Relaxed structures from a DFT study of the reaction N-H* + TiBr4 → N-TiBr3* + HBr (first ligand exchange) on TiN(111), with a full layer of NH in the places of the next N

They can include metastable forms and reference structures, such as a clean host or a free molecule. Learned potentials proposed many of the starting structures, and made any amorphous part.

A slab (Br4H12N48O12Ti49), relaxed in r2SCAN+rVV10 with the first 48 atoms held:
125
Lattice="10.3475 0 0 -5.1737 8.9612 0 0 0 27.5" pbc="T T F"
O 1.725 0 6
O 6.898 0 6
O -0.862 1.494 6
O 4.311 1.494 6
O 1.725 2.987 6
O 6.898 2.987 6
O -0.862 4.481 6
O 4.311 4.481 6
O -3.449 5.974 6
O 1.725 5.974 6
O -0.862 7.468 6
O 4.312 7.468 6
Ti 3.449 0 6.95
Ti 8.623 0 6.95
Ti 0.862 1.494 6.95
Ti 6.036 1.494 6.95
Ti -1.725 2.987 6.95
Ti 3.449 2.987 6.95
Ti 0.862 4.481 6.95
Ti 6.036 4.481 6.95
Ti -1.725 5.974 6.95
Ti 3.449 5.974 6.95
Ti -4.311 7.468 6.95
Ti 0.862 7.468 6.95
N 0 0 8.169
N 5.174 0 8.169
N 2.587 1.494 8.169
N 7.761 1.494 8.169
N 0 2.987 8.169
N 5.174 2.987 8.169
N -2.587 4.481 8.169
N 2.587 4.481 8.169
N 0 5.974 8.169
N 5.174 5.974 8.169
N -2.587 7.468 8.169
N 2.587 7.468 8.169
Ti 1.725 0 9.389
Ti 6.898 0 9.389
Ti -0.862 1.494 9.389
Ti 4.311 1.494 9.389
Ti 1.725 2.987 9.389
Ti 6.898 2.987 9.389
Ti -0.862 4.481 9.389
Ti 4.311 4.481 9.389
Ti -3.449 5.974 9.389
Ti 1.725 5.974 9.389
Ti -0.862 7.468 9.389
Ti 4.312 7.468 9.389
N 3.449 0 10.61
N 8.624 0.001 10.61
N 0.863 1.494 10.61
N 6.037 1.494 10.61
N -1.724 2.988 10.61
N 3.45 2.987 10.61
N 0.863 4.481 10.61
N 6.036 4.481 10.61
N -1.725 5.975 10.61
N 3.45 5.974 10.611
N -4.312 7.468 10.61
N 0.863 7.468 10.609
Ti 0.001 0.001 11.831
Ti 5.174 0.001 11.829
Ti 2.587 1.495 11.832
Ti 7.762 1.496 11.83
Ti 0.001 2.986 11.833
Ti 5.176 2.989 11.83
Ti -2.586 4.482 11.831
Ti 2.589 4.48 11.833
Ti 0 5.976 11.828
Ti 5.175 5.974 11.832
Ti -2.589 7.469 11.831
Ti 2.588 7.469 11.83
N 6.898 0 13.048
N 4.311 1.495 13.049
N -0.863 4.48 13.049
N 1.724 5.975 13.048
N -0.862 7.469 13.048
N 4.313 7.467 13.049
N 1.724 0.001 13.052
N -0.862 1.494 13.052
N 1.724 2.986 13.053
N 6.899 2.988 13.051
N 4.312 4.481 13.052
N -3.449 5.974 13.052
Ti 8.624 0.003 14.284
Ti 0.865 1.496 14.297
Ti 6.037 1.492 14.288
Ti -1.725 2.987 14.294
Ti 3.449 2.989 14.294
Ti 0.862 4.482 14.287
Ti 6.035 4.481 14.294
Ti -1.725 5.976 14.288
Ti 3.448 5.977 14.29
Ti -4.31 7.471 14.295
Ti 0.863 7.468 14.294
Ti -1.723 8.96 14.285
N 5.178 0.002 15.345
N 7.761 1.494 15.347
N 2.586 4.482 15.346
N -0.003 5.977 15.344
N -2.586 7.468 15.347
N 2.587 7.465 15.345
N 10.346 0 15.355
N 2.59 1.492 15.355
N 0 2.991 15.355
N 5.174 2.986 15.355
N -2.586 4.481 15.355
N 5.173 5.976 15.354
H 2.608 1.472 16.371
H 7.744 1.453 16.362
H 0.005 3.011 16.371
H 5.177 2.967 16.37
H -2.574 4.488 16.37
H 2.561 4.515 16.362
H 0.015 5.959 16.361
H 5.162 5.984 16.37
H -2.543 7.476 16.363
H 2.59 7.495 16.362
H -0.022 8.958 16.362
H 5.147 8.958 16.371
Br 1.231 5.286 18.681
Br -1.254 8.251 18.681
Br 2.554 8.919 18.68
Ti 0.843 7.485 19.507
Br 0.843 7.485 21.841

A slab (Br4H12N48O12Ti49, net moment 0.7 μB), relaxed in r2SCAN+rVV10 with the first 48 atoms held:
125
Lattice="10.3475 0 0 -5.1737 8.9612 0 0 0 27.5" pbc="T T F"
O 1.725 0 6
O 6.898 0 6
O -0.862 1.494 6
O 4.311 1.494 6
O 1.725 2.987 6
O 6.898 2.987 6
O -0.862 4.481 6
O 4.311 4.481 6
O -3.449 5.974 6
O 1.725 5.974 6
O -0.862 7.468 6
O 4.312 7.468 6
Ti 3.449 0 6.95
Ti 8.623 0 6.95
Ti 0.862 1.494 6.95
Ti 6.036 1.494 6.95
Ti -1.725 2.987 6.95
Ti 3.449 2.987 6.95
Ti 0.862 4.481 6.95
Ti 6.036 4.481 6.95
Ti -1.725 5.974 6.95
Ti 3.449 5.974 6.95
Ti -4.311 7.468 6.95
Ti 0.862 7.468 6.95
N 0 0 8.169
N 5.174 0 8.169
N 2.587 1.494 8.169
N 7.761 1.494 8.169
N 0 2.987 8.169
N 5.174 2.987 8.169
N -2.587 4.481 8.169
N 2.587 4.481 8.169
N 0 5.974 8.169
N 5.174 5.974 8.169
N -2.587 7.468 8.169
N 2.587 7.468 8.169
Ti 1.725 0 9.389
Ti 6.898 0 9.389
Ti -0.862 1.494 9.389
Ti 4.311 1.494 9.389
Ti 1.725 2.987 9.389
Ti 6.898 2.987 9.389
Ti -0.862 4.481 9.389
Ti 4.311 4.481 9.389
Ti -3.449 5.974 9.389
Ti 1.725 5.974 9.389
Ti -0.862 7.468 9.389
Ti 4.312 7.468 9.389
N 3.448 0.001 10.611
N 8.624 0.001 10.61
N 0.863 1.494 10.61
N 6.037 1.495 10.61
N -1.724 2.989 10.611
N 3.45 2.986 10.61
N 0.863 4.48 10.611
N 6.036 4.481 10.61
N -1.725 5.974 10.61
N 3.45 5.974 10.611
N -4.312 7.468 10.61
N 0.863 7.468 10.607
Ti 0.003 0.002 11.831
Ti 5.176 0 11.826
Ti 2.586 1.496 11.832
Ti 7.762 1.497 11.83
Ti 0.001 2.986 11.832
Ti 5.175 2.989 11.833
Ti -2.587 4.482 11.832
Ti 2.59 4.479 11.831
Ti 0.001 5.977 11.826
Ti 5.175 5.975 11.833
Ti -2.589 7.468 11.83
Ti 2.586 7.47 11.826
N 6.898 0 13.046
N 4.312 1.495 13.048
N -0.864 4.48 13.047
N 1.725 5.976 13.045
N -0.861 7.468 13.045
N 4.313 7.467 13.048
N 1.724 0 13.052
N -0.861 1.494 13.052
N 1.725 2.986 13.052
N 6.899 2.987 13.053
N 4.312 4.481 13.054
N -3.449 5.975 13.053
Ti 3.452 0.001 14.283
Ti 8.625 0 14.282
Ti 0.864 1.496 14.3
Ti 6.037 1.492 14.292
Ti 3.447 2.992 14.3
Ti 8.622 2.984 14.299
Ti 0.861 4.482 14.281
Ti 6.036 4.482 14.295
Ti -1.724 5.975 14.291
Ti 3.448 5.977 14.294
Ti -4.306 7.471 14.301
Ti 0.863 7.467 14.295
N 5.178 0.001 15.342
N 7.761 1.493 15.346
N 2.586 4.483 15.344
N -0.003 5.978 15.339
N -2.585 7.469 15.345
N 2.587 7.465 15.341
N 10.345 0 15.355
N 2.591 1.492 15.355
N 0.001 2.992 15.354
N 5.174 2.986 15.355
N -2.585 4.482 15.354
N 5.173 5.976 15.354
H 7.746 1.428 16.361
H 2.61 1.463 16.37
H 0.015 3.03 16.37
H 5.176 2.964 16.37
H -2.568 4.488 16.37
H 2.535 4.528 16.36
H 0.031 5.948 16.357
H 5.157 5.985 16.37
H -2.513 7.487 16.36
H 2.58 7.51 16.359
H -0.029 8.942 16.36
H 5.136 8.958 16.371
Br 1.165 5.202 18.597
Br -1.284 8.253 18.621
Br 2.532 8.868 18.621
Ti 0.808 7.421 19.478
Br 0.838 7.278 21.816

A slab (Br4H12N48O12Ti49), relaxed in r2SCAN+rVV10 with the first 48 atoms held:
125
Lattice="10.3475 0 0 -5.1737 8.9612 0 0 0 27.5" pbc="T T F"
O 1.725 0 6
O 6.898 0 6
O -0.862 1.494 6
O 4.311 1.494 6
O 1.725 2.987 6
O 6.898 2.987 6
O -0.862 4.481 6
O 4.311 4.481 6
O -3.449 5.974 6
O 1.725 5.974 6
O -0.862 7.468 6
O 4.312 7.468 6
Ti 3.449 0 6.95
Ti 8.623 0 6.95
Ti 0.862 1.494 6.95
Ti 6.036 1.494 6.95
Ti -1.725 2.987 6.95
Ti 3.449 2.987 6.95
Ti 0.862 4.481 6.95
Ti 6.036 4.481 6.95
Ti -1.725 5.974 6.95
Ti 3.449 5.974 6.95
Ti -4.311 7.468 6.95
Ti 0.862 7.468 6.95
N 0 0 8.169
N 5.174 0 8.169
N 2.587 1.494 8.169
N 7.761 1.494 8.169
N 0 2.987 8.169
N 5.174 2.987 8.169
N -2.587 4.481 8.169
N 2.587 4.481 8.169
N 0 5.974 8.169
N 5.174 5.974 8.169
N -2.587 7.468 8.169
N 2.587 7.468 8.169
Ti 1.725 0 9.389
Ti 6.898 0 9.389
Ti -0.862 1.494 9.389
Ti 4.311 1.494 9.389
Ti 1.725 2.987 9.389
Ti 6.898 2.987 9.389
Ti -0.862 4.481 9.389
Ti 4.311 4.481 9.389
Ti -3.449 5.974 9.389
Ti 1.725 5.974 9.389
Ti -0.862 7.468 9.389
Ti 4.312 7.468 9.389
N 3.449 0 10.611
N 8.623 0.001 10.609
N 0.863 1.495 10.611
N 6.036 1.494 10.61
N -1.724 2.988 10.611
N 3.45 2.987 10.611
N 0.863 4.481 10.611
N 6.037 4.48 10.611
N -1.725 5.975 10.611
N 3.45 5.974 10.609
N -4.311 7.468 10.61
N 0.862 7.468 10.61
Ti 0.001 0.002 11.83
Ti 5.173 0.001 11.831
Ti 2.587 1.494 11.834
Ti 7.762 1.495 11.83
Ti 0.001 2.989 11.834
Ti 5.175 2.988 11.834
Ti -2.586 4.482 11.834
Ti 2.589 4.481 11.831
Ti -0.001 5.975 11.831
Ti 5.174 5.974 11.831
Ti -2.587 7.469 11.834
Ti 2.588 7.468 11.827
N 6.899 0 13.045
N 1.725 5.974 13.046
N 4.312 7.468 13.046
N 1.725 0.001 13.052
N -0.862 1.494 13.05
N 4.311 1.494 13.052
N 1.725 2.987 13.053
N 6.899 2.988 13.052
N -0.863 4.481 13.053
N 4.312 4.48 13.052
N -3.449 5.974 13.053
N -0.863 7.468 13.051
Ti 3.453 0.001 14.296
Ti 8.623 0.001 14.285
Ti 0.862 1.492 14.294
Ti 6.036 1.495 14.287
Ti 3.448 2.991 14.295
Ti 8.622 2.986 14.293
Ti 0.863 4.481 14.29
Ti 6.035 4.484 14.296
Ti -1.721 5.975 14.295
Ti 3.45 5.976 14.285
Ti -4.31 7.469 14.288
Ti 0.864 7.469 14.285
N -0.001 0 15.347
N 5.176 0 15.348
N 7.761 1.493 15.346
N 2.587 4.484 15.349
N 0.002 5.976 15.347
N 5.172 5.976 15.349
N 2.587 7.469 15.344
N 2.587 1.494 15.356
N 0 2.987 15.354
N 5.175 2.986 15.356
N -2.586 4.481 15.357
N -2.587 7.468 15.355
H 2.581 1.494 16.371
H 7.745 1.452 16.362
H 0.002 2.992 16.37
H 5.184 2.972 16.372
H -2.584 4.48 16.372
H 2.575 4.529 16.365
H 0.051 5.992 16.363
H 5.141 6.011 16.365
H -2.596 7.469 16.371
H 2.591 7.459 16.36
H 5.137 8.926 16.362
H 0.05 8.957 16.364
Br 6.665 0.542 18.673
Br 1.472 5.644 18.675
Br 4.824 7.544 18.679
Ti 2.594 7.568 19.512
Br 2.594 7.563 21.847

A slab (Br4H12N48O12Ti49, net moment 0.7 μB), relaxed in r2SCAN+rVV10 with the first 48 atoms held:
125
Lattice="10.3475 0 0 -5.1737 8.9612 0 0 0 27.5" pbc="T T F"
O 1.725 0 6
O 6.898 0 6
O -0.862 1.494 6
O 4.311 1.494 6
O 1.725 2.987 6
O 6.898 2.987 6
O -0.862 4.481 6
O 4.311 4.481 6
O -3.449 5.974 6
O 1.725 5.974 6
O -0.862 7.468 6
O 4.312 7.468 6
Ti 3.449 0 6.95
Ti 8.623 0 6.95
Ti 0.862 1.494 6.95
Ti 6.036 1.494 6.95
Ti -1.725 2.987 6.95
Ti 3.449 2.987 6.95
Ti 0.862 4.481 6.95
Ti 6.036 4.481 6.95
Ti -1.725 5.974 6.95
Ti 3.449 5.974 6.95
Ti -4.311 7.468 6.95
Ti 0.862 7.468 6.95
N 0 0 8.169
N 5.174 0 8.169
N 2.587 1.494 8.169
N 7.761 1.494 8.169
N 0 2.987 8.169
N 5.174 2.987 8.169
N -2.587 4.481 8.169
N 2.587 4.481 8.169
N 0 5.974 8.169
N 5.174 5.974 8.169
N -2.587 7.468 8.169
N 2.587 7.468 8.169
Ti 1.725 0 9.389
Ti 6.898 0 9.389
Ti -0.862 1.494 9.389
Ti 4.311 1.494 9.389
Ti 1.725 2.987 9.389
Ti 6.898 2.987 9.389
Ti -0.862 4.481 9.389
Ti 4.311 4.481 9.389
Ti -3.449 5.974 9.389
Ti 1.725 5.974 9.389
Ti -0.862 7.468 9.389
Ti 4.312 7.468 9.389
N 3.448 0.001 10.611
N 8.624 0.001 10.608
N 0.863 1.495 10.61
N 6.036 1.494 10.611
N -1.724 2.989 10.611
N 3.45 2.986 10.61
N 0.862 4.481 10.611
N 6.037 4.48 10.61
N -1.725 5.974 10.611
N 3.45 5.974 10.609
N -4.311 7.468 10.61
N 0.862 7.468 10.608
Ti 0.001 0.002 11.828
Ti 5.173 0 11.829
Ti 2.587 1.495 11.834
Ti 7.763 1.495 11.828
Ti 0.001 2.989 11.834
Ti 5.176 2.989 11.833
Ti -2.588 4.482 11.833
Ti 2.589 4.48 11.83
Ti 0 5.977 11.83
Ti 5.176 5.973 11.829
Ti -2.587 7.469 11.833
Ti 2.587 7.47 11.823
N 6.899 0.001 13.044
N 1.725 5.975 13.044
N 4.311 7.468 13.043
N 1.726 0.001 13.052
N -0.862 1.494 13.05
N 4.311 1.494 13.051
N 1.725 2.987 13.052
N 6.899 2.988 13.052
N -0.863 4.481 13.052
N 4.313 4.481 13.052
N -3.448 5.974 13.053
N -0.863 7.469 13.052
Ti 3.455 0 14.3
Ti 8.624 0.002 14.287
Ti 0.862 1.491 14.297
Ti 6.036 1.495 14.288
Ti 3.447 2.993 14.298
Ti 8.62 2.985 14.298
Ti 0.862 4.48 14.289
Ti 6.033 4.486 14.299
Ti -1.72 5.974 14.299
Ti 3.45 5.977 14.288
Ti -4.309 7.47 14.288
Ti 0.865 7.468 14.286
N 5.177 0 15.346
N 10.346 0 15.343
N 7.761 1.492 15.345
N 2.587 4.484 15.344
N 0.003 5.975 15.345
N 5.172 5.977 15.344
N 2.588 7.469 15.341
N 2.588 1.494 15.356
N 0.001 2.989 15.353
N 5.175 2.987 15.354
N -2.587 4.481 15.356
N -2.588 7.468 15.354
H 7.736 1.429 16.361
H 2.588 1.496 16.371
H 0.006 2.997 16.369
H 5.183 2.973 16.37
H 2.56 4.546 16.361
H 7.758 4.474 16.372
H 0.065 5.982 16.361
H 5.136 6.03 16.361
H -2.604 7.469 16.37
H 2.585 7.469 16.358
H 5.134 8.909 16.36
H 0.069 8.954 16.362
Br 6.671 0.463 18.616
Br 1.498 5.564 18.613
Br 4.882 7.488 18.584
Ti 2.644 7.493 19.488
Br 2.799 7.486 21.826

A slab (Br4H12N48O12Ti49), relaxed in r2SCAN+rVV10 with the first 48 atoms held:
125
Lattice="10.3475 0 0 -5.1737 8.9612 0 0 0 27.5" pbc="T T F"
O 1.725 0 6
O 6.898 0 6
O -0.862 1.494 6
O 4.311 1.494 6
O 1.725 2.987 6
O 6.898 2.987 6
O -0.862 4.481 6
O 4.311 4.481 6
O -3.449 5.974 6
O 1.725 5.974 6
O -0.862 7.468 6
O 4.312 7.468 6
Ti 3.449 0 6.95
Ti 8.623 0 6.95
Ti 0.862 1.494 6.95
Ti 6.036 1.494 6.95
Ti -1.725 2.987 6.95
Ti 3.449 2.987 6.95
Ti 0.862 4.481 6.95
Ti 6.036 4.481 6.95
Ti -1.725 5.974 6.95
Ti 3.449 5.974 6.95
Ti -4.311 7.468 6.95
Ti 0.862 7.468 6.95
N 0 0 8.169
N 5.174 0 8.169
N 2.587 1.494 8.169
N 7.761 1.494 8.169
N 0 2.987 8.169
N 5.174 2.987 8.169
N -2.587 4.481 8.169
N 2.587 4.481 8.169
N 0 5.974 8.169
N 5.174 5.974 8.169
N -2.587 7.468 8.169
N 2.587 7.468 8.169
Ti 1.725 0 9.389
Ti 6.898 0 9.389
Ti -0.862 1.494 9.389
Ti 4.311 1.494 9.389
Ti 1.725 2.987 9.389
Ti 6.898 2.987 9.389
Ti -0.862 4.481 9.389
Ti 4.311 4.481 9.389
Ti -3.449 5.974 9.389
Ti 1.725 5.974 9.389
Ti -0.862 7.468 9.389
Ti 4.312 7.468 9.389
N 8.618 0.001 10.61
N 0.863 1.491 10.607
N 6.034 1.497 10.612
N -1.72 2.988 10.609
N 3.449 2.988 10.609
N 0.866 4.481 10.612
N 6.04 4.481 10.612
N -1.721 5.971 10.61
N 3.447 5.977 10.613
N 0.861 7.471 10.608
N 6.034 7.465 10.609
N -1.727 8.96 10.608
Ti 5.166 0.004 11.829
Ti 2.588 1.495 11.834
Ti 7.759 1.504 11.828
Ti 0.007 2.981 11.83
Ti 5.167 2.995 11.832
Ti -2.576 4.474 11.841
Ti 2.596 4.478 11.836
Ti 0.009 5.978 11.828
Ti 5.171 5.969 11.836
Ti -2.59 7.461 11.818
Ti 2.576 7.474 11.842
Ti 5.169 8.955 11.817
N 4.301 1.496 13.044
N 9.478 1.493 13.049
N 1.732 2.979 13.045
N -3.443 5.975 13.046
N -0.86 7.462 13.05
N 4.309 7.473 13.046
N -3.451 8.958 13.039
N 6.888 0.01 13.055
N 6.895 2.991 13.053
N -0.849 4.477 13.054
N 4.309 4.477 13.065
N 1.73 5.974 13.055
Ti 6.036 1.474 14.243
Ti 0.846 4.471 14.242
Ti 8.621 0.004 14.304
Ti 0.86 1.498 14.288
Ti 3.432 2.958 14.288
Ti 8.616 2.994 14.325
Ti 6.035 4.5 14.277
Ti -1.724 5.973 14.304
Ti 3.465 5.986 14.278
Ti -4.309 7.473 14.281
Ti 0.87 7.464 14.326
Ti -1.72 8.958 14.288
N 5.172 0.004 15.328
N 10.345 0 15.348
N 2.574 1.471 15.34
N 0.003 2.988 15.328
N -2.584 4.482 15.334
N 5.186 5.996 15.332
N -2.587 7.465 15.349
N 2.586 7.473 15.334
N 7.738 1.507 15.358
N 0.022 5.96 15.358
N 5.098 3.072 15.495
N 2.698 4.458 15.496
H 5.618 2.55 16.215
H 1.982 4.646 16.212
H 5.13 0.103 16.347
H 0.109 2.999 16.347
H 5.247 6.096 16.348
H 2.547 1.417 16.36
H 7.744 1.467 16.376
H 7.62 4.48 16.351
H -0.016 5.944 16.376
H 2.656 7.35 16.352
H -2.594 7.477 16.366
H -5.163 8.959 16.366
Ti 3.934 3.835 17.175
Br 4.513 1.553 18.198
Br 1.673 3.193 18.199
Br 6.185 4.446 18.205
Br 3.34 6.089 18.205

A slab (Br4H12N48O12Ti49), relaxed in r2SCAN+rVV10 with the first 48 atoms held:
125
Lattice="10.3475 0 0 -5.1737 8.9612 0 0 0 27.5" pbc="T T F"
O 1.725 0 6
O 6.898 0 6
O -0.862 1.494 6
O 4.312 1.494 6
O 1.725 2.987 6
O 6.898 2.987 6
O -0.862 4.481 6
O 4.312 4.481 6
O -3.449 5.974 6
O 1.725 5.974 6
O -0.862 7.468 6
O 4.312 7.468 6
Ti 3.449 0 6.95
Ti 8.623 0 6.95
Ti 0.862 1.494 6.95
Ti 6.036 1.494 6.95
Ti -1.725 2.987 6.95
Ti 3.449 2.987 6.95
Ti 0.862 4.481 6.95
Ti 6.036 4.481 6.95
Ti -1.725 5.974 6.95
Ti 3.449 5.974 6.95
Ti -4.312 7.468 6.95
Ti 0.862 7.468 6.95
N 0 0 8.17
N 5.174 0 8.17
N 2.587 1.494 8.17
N 7.761 1.494 8.17
N 0 2.987 8.17
N 5.174 2.987 8.17
N -2.587 4.481 8.17
N 2.587 4.481 8.17
N 0 5.974 8.17
N 5.174 5.974 8.17
N -2.587 7.468 8.17
N 2.587 7.468 8.17
Ti 1.725 0 9.389
Ti 6.898 0 9.389
Ti -0.862 1.494 9.389
Ti 4.312 1.494 9.389
Ti 1.725 2.987 9.389
Ti 6.898 2.987 9.389
Ti -0.862 4.481 9.389
Ti 4.312 4.481 9.389
Ti -3.449 5.974 9.389
Ti 1.725 5.974 9.389
Ti -0.862 7.468 9.389
Ti 4.312 7.468 9.389
N 3.449 0.001 10.611
N 8.624 0.001 10.609
N 0.863 1.495 10.611
N 6.036 1.494 10.611
N -1.724 2.988 10.611
N 3.45 2.987 10.611
N 0.863 4.481 10.611
N 6.037 4.481 10.611
N -1.725 5.975 10.611
N 3.45 5.974 10.609
N -4.311 7.468 10.611
N 0.862 7.468 10.609
Ti 0 0.002 11.83
Ti 5.173 0.001 11.83
Ti 2.588 1.494 11.834
Ti 7.763 1.495 11.83
Ti 0.001 2.99 11.834
Ti 5.176 2.987 11.833
Ti -2.586 4.482 11.833
Ti 2.588 4.481 11.831
Ti 0 5.976 11.831
Ti 5.175 5.974 11.831
Ti -2.587 7.469 11.834
Ti 2.588 7.47 11.825
N 6.898 0.002 13.045
N -0.861 1.495 13.05
N 4.313 4.48 13.05
N 1.724 5.974 13.046
N -0.863 7.469 13.05
N 4.313 7.468 13.046
N 1.725 0 13.053
N 4.312 1.494 13.053
N 1.725 2.987 13.053
N 6.899 2.988 13.052
N -0.862 4.481 13.053
N -3.448 5.974 13.053
Ti 3.456 0.001 14.295
Ti 8.623 0 14.281
Ti 0.862 1.49 14.294
Ti 6.036 1.496 14.293
Ti 3.447 2.993 14.294
Ti 8.62 2.984 14.294
Ti 0.862 4.48 14.296
Ti 6.034 4.487 14.295
Ti -1.719 5.974 14.293
Ti 3.449 5.978 14.28
Ti -4.308 7.47 14.294
Ti 0.866 7.468 14.28
N 5.177 0.002 15.349
N 7.759 1.493 15.348
N 2.585 4.483 15.348
N 0.003 5.974 15.348
N 5.174 5.978 15.348
N 2.588 7.469 15.343
N -5.173 8.96 15.348
N 2.588 1.495 15.354
N -0.002 2.985 15.355
N 5.172 2.992 15.355
N -2.587 4.481 15.354
N -2.582 7.468 15.355
H 7.778 1.44 16.364
H 2.588 1.495 16.369
H -0.002 2.983 16.371
H 5.173 2.99 16.371
H -2.586 4.481 16.369
H 2.607 4.537 16.363
H 0.037 6.019 16.363
H 5.119 5.986 16.364
H -2.582 7.466 16.371
H 2.587 7.471 16.359
H 0.04 8.92 16.364
H 5.119 8.95 16.364
Br 8.865 0.425 18.672
Br 3.698 5.527 18.672
Br 0.351 7.452 18.672
Ti 2.58 7.454 19.509
Br 2.579 7.455 21.843

A slab (Br4H12N48O12Ti49, net moment 0.7 μB), relaxed in r2SCAN+rVV10 with the first 48 atoms held:
125
Lattice="10.3475 0 0 -5.1737 8.9612 0 0 0 27.5" pbc="T T F"
O 1.725 0 6
O 6.898 0 6
O -0.862 1.494 6
O 4.312 1.494 6
O 1.725 2.987 6
O 6.898 2.987 6
O -0.862 4.481 6
O 4.312 4.481 6
O -3.449 5.974 6
O 1.725 5.974 6
O -0.862 7.468 6
O 4.312 7.468 6
Ti 3.449 0 6.95
Ti 8.623 0 6.95
Ti 0.862 1.494 6.95
Ti 6.036 1.494 6.95
Ti -1.725 2.987 6.95
Ti 3.449 2.987 6.95
Ti 0.862 4.481 6.95
Ti 6.036 4.481 6.95
Ti -1.725 5.974 6.95
Ti 3.449 5.974 6.95
Ti -4.312 7.468 6.95
Ti 0.862 7.468 6.95
N 0 0 8.17
N 5.174 0 8.17
N 2.587 1.494 8.17
N 7.761 1.494 8.17
N 0 2.987 8.17
N 5.174 2.987 8.17
N -2.587 4.481 8.17
N 2.587 4.481 8.17
N 0 5.974 8.17
N 5.174 5.974 8.17
N -2.587 7.468 8.17
N 2.587 7.468 8.17
Ti 1.725 0 9.389
Ti 6.898 0 9.389
Ti -0.862 1.494 9.389
Ti 4.312 1.494 9.389
Ti 1.725 2.987 9.389
Ti 6.898 2.987 9.389
Ti -0.862 4.481 9.389
Ti 4.312 4.481 9.389
Ti -3.449 5.974 9.389
Ti 1.725 5.974 9.389
Ti -0.862 7.468 9.389
Ti 4.312 7.468 9.389
N 3.449 0.001 10.611
N 8.624 0.002 10.608
N 0.864 1.495 10.611
N 6.036 1.495 10.611
N -1.724 2.989 10.611
N 3.45 2.987 10.611
N 0.862 4.481 10.611
N 6.037 4.481 10.61
N -1.725 5.974 10.611
N 3.45 5.974 10.609
N -4.31 7.468 10.61
N 0.862 7.468 10.608
Ti 0.001 0.002 11.829
Ti 5.174 0.001 11.829
Ti 2.587 1.495 11.834
Ti 7.762 1.495 11.829
Ti 0.002 2.989 11.834
Ti 5.177 2.988 11.833
Ti -2.587 4.482 11.833
Ti 2.588 4.481 11.83
Ti 0 5.976 11.83
Ti 5.176 5.974 11.829
Ti -2.588 7.469 11.834
Ti 2.587 7.471 11.822
N 6.898 0.002 13.045
N -0.861 1.495 13.049
N 4.313 4.481 13.049
N 1.725 5.974 13.044
N -0.863 7.469 13.049
N 4.313 7.468 13.044
N 1.725 0 13.054
N 4.312 1.494 13.052
N 1.724 2.988 13.053
N 6.898 2.987 13.053
N -0.862 4.481 13.053
N -3.448 5.975 13.054
Ti 3.457 0.001 14.298
Ti 8.623 0.001 14.28
Ti 0.862 1.489 14.297
Ti 6.035 1.496 14.298
Ti 3.446 2.994 14.296
Ti 8.619 2.984 14.296
Ti 0.862 4.479 14.3
Ti 6.033 4.488 14.297
Ti -1.718 5.974 14.297
Ti 3.448 5.979 14.281
Ti -4.308 7.47 14.299
Ti 0.867 7.468 14.28
N 5.178 0.001 15.347
N 7.759 1.492 15.346
N 2.585 4.484 15.344
N 0.004 5.974 15.345
N 5.173 5.979 15.346
N 2.588 7.469 15.338
N 5.173 8.96 15.346
N 2.588 1.494 15.353
N -0.002 2.983 15.355
N 5.171 2.993 15.355
N -2.587 4.481 15.353
N -2.58 7.468 15.356
H 7.79 1.424 16.362
H 2.59 1.496 16.369
H -0.004 2.982 16.371
H 5.168 2.995 16.371
H 2.615 4.547 16.361
H 7.759 4.476 16.369
H 0.045 6.034 16.362
H 5.103 5.983 16.362
H -2.576 7.468 16.372
H 2.588 7.47 16.356
H 0.046 8.904 16.363
H 5.096 8.952 16.362
Br 8.872 0.416 18.619
Br 3.723 5.483 18.59
Br 0.354 7.446 18.616
Ti 2.598 7.42 19.49
Br 2.668 7.287 21.828
